Calculated properties

[GGA-PBEsol] MgFe6Ge4 [R-3m], (0001) surface, 19.5 Å film: work function Φ = 4.8 eV
[HISS] Mn2Co3Al [Cmmm, no. 65]: N(E) within ~0.2 eV of EF = 0.403 states/eV per atom, DOS spin polarization near EF = -41.61 %, largest local magnetic moment (spin contribution) = 3.718 Bohr magnetons